Computed values

DD-PBE0 on HSE06 geometries run on monoclinic hafnium oxide in P21/c, no. 14, Sc_Hf center, charge 0, spin 1/2, about C1 symmetry, nucleus: O with 2 Hf at 2.02 to 2.03 Å and 1 Sc at 2.14 Å, 2.75 Å from the atom with the most spin (remark: a lower, rearranged state exists) finished: isotropic ¹⁷O hyperfine coupling a = -3.54 MHz, axial ¹⁷O hyperfine coupling b (A∥ = a + 2b) = -5.62 MHz, quadrupole coupling eQVzz/h of ¹⁷O = 0.83 MHz, net spin on the atom (in its Voronoi cell) = 0.031 electrons
hybrid DFT (HSE06) run on alpha-quartz silica, Ga_Si center, charge 0, spin 1/2, about C1 symmetry, nucleus: O with 1 Si at 1.69 Å and 1 Ga at 2.00 Å, with the most spin (remark: HSE06, which gave the structure, may spread the hole too far) finished: isotropic ¹⁷O hyperfine coupling a = -49.5 MHz, axial ¹⁷O hyperfine coupling b (A∥ = a + 2b) = -128 MHz, quadrupole coupling eQVzz/h of ¹⁷O = -13.7 MHz, field-gradient asymmetry η = 0.58, net spin on the atom (in its Voronoi cell) = 0.856 electrons, net s spin on the atom (in its PAW sphere) = 0.012 electrons
hybrid DFT (HSE06) run on α-alumina, N_O center, charge 0, spin 1/2, about C2 symmetry, nucleus: O with 4 Al at 1.86 to 2.02 Å, 2.69 Å from the atom with the most spin, mean of 2 alike finished: isotropic ¹⁷O hyperfine coupling a = -14.5 MHz, axial ¹⁷O hyperfine coupling b (A∥ = a + 2b) = -6.65 MHz, quadrupole coupling eQVzz/h of ¹⁷O = 2.41 MHz, field-gradient asymmetry η = 0.54, net spin on the atom (in its Voronoi cell) = 0.038 electrons, net s spin on the atom (in its PAW sphere) = 0.002 electrons